## W2MoSi6 (C222, No. 21)
PBE results
remark: doubtful
shear modulus (Hill average): 148.7 GPa
Young's modulus (Hill average): 362.9 GPa
Poisson's ratio (Hill average): 0.220
longitudinal speed of sound in a polycrystal: 6.957 km/s
transverse speed of sound in a polycrystal: 4.168 km/s
elastic Debye temperature: 574.9 K

## LiGaSeS (Cm, No. 8)
PBE+D3 results
shear modulus (Hill average): 17.75 GPa
Young's modulus (Hill average): 46.69 GPa
highest zone-centre vibration of the computed cell: 502.5 cm⁻¹
Poisson's ratio (Hill average): 0.315
longitudinal speed of sound in a polycrystal: 4.248 km/s
transverse speed of sound in a polycrystal: 2.206 km/s

## Y2ScAlN4 (R3m, No. 160)
PET-OMAD-S (machine-learned potential) results
shear modulus (Hill average): 114.7 GPa
Young's modulus (Hill average): 285.4 GPa
elastic constant C11: 340.9 GPa
elastic constant C12: 124.5 GPa
elastic constant C13: 87.37 GPa
elastic constant C33: 391.2 GPa

## WPBr (R3m, No. 160)
PET-OMAD-S+D3(BJ) (machine-learned potential) results
shear modulus (Hill average): 41.50 GPa
Young's modulus (Hill average): 103.7 GPa
elastic constant C11: 193.5 GPa
elastic constant C12: 51.24 GPa
elastic constant C13: 30.43 GPa
elastic constant C33: 77.83 GPa

## AgTaS3 (Pnma, No. 62)
PET-OMat-S+D3(BJ) (machine-learned potential) results
shear modulus (Hill average): 15.74 GPa
Young's modulus (Hill average): 40.84 GPa
Poisson's ratio (Hill average): 0.297

## In4GaP5 (R3m, No. 160)
PET-OMat-S (machine-learned potential) results
shear modulus (Hill average): 33.05 GPa
Young's modulus (Hill average): 83.80 GPa
elastic constant C11: 109.0 GPa
elastic constant C12: 38.15 GPa
elastic constant C13: 31.00 GPa
elastic constant C33: 123.7 GPa

## Li8SeS3 (Pm-3m, No. 221)
MACE-MPA-0 (machine-learned potential) results
shear modulus (Hill average): 29.94 GPa
Young's modulus (Hill average): 70.20 GPa
highest zone-centre vibration of the computed cell: 445.7 cm⁻¹
energy of mixing from Li2S and Li2Se in the Fm-3m structure: 7.187 meV/atom
Poisson's ratio (Hill average): 0.172
longitudinal speed of sound in a polycrystal: 6.223 km/s

## HfZrTi2Si8 (Cm, No. 8)
MACE-MPA-0 (machine-learned potential) results
shear modulus (Hill average): 102.8 GPa
Young's modulus (Hill average): 249.3 GPa
highest zone-centre vibration of the computed cell: 408.5 cm⁻¹
energy of mixing from HfTiSi4 and ZrTiSi4 in the Amm2 structure: 1.317 meV/atom
Poisson's ratio (Hill average): 0.213
longitudinal speed of sound in a polycrystal: 7.280 km/s